Calculated properties

r²SCAN+rVV10 predicts that AuLaCaTe3 (#11) has an average Bader charge of Ca of 1.49 e, an average Bader charge of La of 1.72 e, an average Bader charge of Au of -0.37 e and an average Bader charge of Te of -0.94 e.
DFT (r2SCAN) predicts that InTl3F6 (#225) has an average Bader charge of Tl of 0.90 e, an average Bader charge of In of 2.16 e and an average Bader charge of F of -0.81 e.
DFT (r2SCAN) predicts that Ir6MoTa (#187) has an average Bader charge of Ta of 1.77 e, an average Bader charge of Mo of 1.22 e and an average Bader charge of Ir of -0.50 e.
DFT (r2SCAN) gives NiWHf2 (#123) an average Bader charge of Hf of 1.27 e, an average Bader charge of W of -1.31 e and an average Bader charge of Ni of -1.23 e.
r²SCAN+rVV10 gives Ba2CrS4 (Pnma) an average Bader charge of Ba of 1.51 e, an average Bader charge of Cr of 1.34 e and an average Bader charge of S of -1.09 e.
DFT (r2SCAN) gives Pr2Sm2O4Se3 (Amm2) an average Bader charge of Pr of 2.10 e, an average Bader charge of Sm of 2.10 e, an average Bader charge of O of -1.40 e and an average Bader charge of Se of -0.94 e.
DFT (r2SCAN) predicts that Ga2CdPt2Li (#164) has an average Bader charge of Li of 0.86 e, an average Bader charge of Pt of -1.23 e, an average Bader charge of Cd of 0.44 e and an average Bader charge of Ga of 0.57 e.
DFT (r2SCAN) gives In9Zn2Ba (#191) an average Bader charge of Ba of 1.26 e, an average Bader charge of Zn of -0.16 e and an average Bader charge of In of -0.10 e.
DFT (r2SCAN) gives Al3Ba (#194) an average Bader charge of Ba of 1.16 e and an average Bader charge of Al of -0.39 e.
DFT (r2SCAN) gives Sn2IrBaGe (#107) an average Bader charge of Ba of 1.25 e, an average Bader charge of Ir of -1.32 e, an average Bader charge of Sn of 0.21 e and an average Bader charge of Ge of -0.35 e.
r²SCAN+rVV10 gives La3SbP (#62) an average Bader charge of La of 1.23 e, an average Bader charge of Sb of -1.80 e and an average Bader charge of P of -1.90 e.
DFT (r2SCAN) predicts that Pd5Sc4Ca (#123) has an average Bader charge of Ca of 1.32 e, an average Bader charge of Sc of 1.60 e and an average Bader charge of Pd of -1.54 e.
DFT (r2SCAN) gives Zn4YSr (#191) an average Bader charge of Sr of 1.38 e, an average Bader charge of Y of 1.57 e and an average Bader charge of Zn of -0.74 e.
DFT (r2SCAN) predicts that Ba3Rh2O9 (R-3c) has an average Bader charge of Ba of 1.64 e, an average Bader charge of Rh of 1.88 e and an average Bader charge of O of -0.97 e.
DFT (r2SCAN) gives InPd6Mg (#187) an average Bader charge of Mg of 1.61 e, an average Bader charge of Pd of -0.41 e and an average Bader charge of In of 0.85 e.
DFT (r2SCAN) predicts that FePt5Sb (P4/mmm) has an average Bader charge of Fe of 1.08 e, an average Bader charge of Pt of -0.40 e and an average Bader charge of Sb of 0.90 e.
DFT (r2SCAN) predicts that NbTiCP (#186) has an average Bader charge of Ti of 1.63 e, an average Bader charge of Nb of 1.57 e, an average Bader charge of C of -1.91 e and an average Bader charge of P of -1.29 e.
r²SCAN+rVV10 predicts that C7H4IN (#14) has an average Bader charge of C of 0.11 e, an average Bader charge of H of 0.10 e, an average Bader charge of N of -1.29 e and an average Bader charge of I of 0.12 e.
DFT (r2SCAN) predicts that Al2Ru3Ce5 (#146) has an average Bader charge of Ce of 1.02 e, an average Bader charge of Ru of -2.20 e and an average Bader charge of Al of 0.75 e.
r²SCAN+rVV10 gives C14H18MgO6 (#14) an average Bader charge of Mg of 1.78 e, an average Bader charge of H of 0.05 e, an average Bader charge of C of 0.36 e and an average Bader charge of O of -1.28 e.
r²SCAN+rVV10 gives CaSr5Br12 (#12) an average Bader charge of Sr of 1.59 e, an average Bader charge of Ca of 1.58 e and an average Bader charge of Br of -0.79 e.
DFT (r2SCAN) predicts that BiMg3Y4 (#166) has an average Bader charge of Y of 1.07 e, an average Bader charge of Mg of -0.73 e and an average Bader charge of Bi of -2.10 e.
DFT (r2SCAN) gives AgBa2 (#62) an average Bader charge of Ba of 0.82 e and an average Bader charge of Ag of -1.65 e.
r²SCAN+rVV10 predicts that TaFeTe5 (#63) has an average Bader charge of Fe of 0.44 e, an average Bader charge of Ta of 1.37 e and an average Bader charge of Te of -0.36 e.
DFT (r2SCAN) predicts that Al3MgLa2 (#166) has an average Bader charge of La of 1.04 e, an average Bader charge of Mg of 1.34 e and an average Bader charge of Al of -1.14 e.
DFT (r2SCAN) predicts that Mn3Nb2Zr (#123) has an average Bader charge of Zr of 0.97 e, an average Bader charge of Nb of 0.44 e and an average Bader charge of Mn of -0.61 e.
DFT (r2SCAN) gives Pt9RhV2 (#123) an average Bader charge of V of 1.42 e, an average Bader charge of Rh of 0.20 e and an average Bader charge of Pt of -0.34 e.
DFT (r2SCAN) gives TaK2Te3O12 (#166) an average Bader charge of K of 0.93 e, an average Bader charge of Ta of 3.04 e, an average Bader charge of Te of 3.33 e and an average Bader charge of O of -1.24 e.
DFT (r2SCAN) predicts that Sn4Co (#123) has an average Bader charge of Co of -0.34 e and an average Bader charge of Sn of 0.09 e.
DFT (r2SCAN) predicts that Bi4F15 (#167) has an average Bader charge of Bi of 2.58 e and an average Bader charge of F of -0.69 e.
DFT (r2SCAN) gives TaZr2MgN4 (#10) an average Bader charge of Mg of 1.73 e, an average Bader charge of Zr of 2.02 e, an average Bader charge of Ta of 2.16 e and an average Bader charge of N of -1.98 e.
r²SCAN+rVV10 gives Rb2ZnSnSe4 (I-42m) an average Bader charge of Rb of 0.80 e, an average Bader charge of Zn of 0.81 e, an average Bader charge of Sn of 1.27 e and an average Bader charge of Se of -0.92 e.